DFT results

amorphous Si3N4 with 4.3 NH2 and 4.3 NH per nm², etch step (*N)3SiF + HF(g) + H2O(g) → (*N)2SiF2 + *NH + H2O(g) (HF breaking the Si-N back bond, with H2O as the proton's relay), at the Si that starts bonded to F at 1.61, N at 1.74, N at 1.74 and N at 1.75 Å, whose 1.74 Å bond breaks, 1.16 nm² cell; HSE06-D3(BJ)//r2SCAN+rVV10 with a CCSD(T) cluster correction (remark: r2SCAN+rVV10 missed its lab check on barriers; a lower path may exist; its edge-sharing tetrahedra may be unusually reactive; one patch of a glass that a learned potential made; one site of one small amorphous model; the surface is metastable, as it has a lower form); energy barrier from the adsorbed reactants to the transition state 2.08 eV; saddle-point energy relative to the separated-reactant asymptote 0.95 eV; ΔE‡_rev (adsorbed products → TS) 2.69 eV
α-cristobalite SiO2(101) with 4.9 F per nm², etch step (*O)3SiF + H(g) → (*O)2SiHF + *O• (H• breaking the Si-O back bond, from the Si side), 1.63 nm² cell; r2SCAN+rVV10 (remark: this method missed its lab check on barriers; a lower path may exist; semilocal DFT tends to lower or remove radicals' barriers; the saddle may be that of another motion); energy barrier from the adsorbed reactants to the transition state 1.83 eV; saddle-point energy relative to the separated-reactant asymptote 1.78 eV; Ea,rev 0.06 eV; overall forward barrier (maximum energy rise between any two states in reaction order) 1.83 eV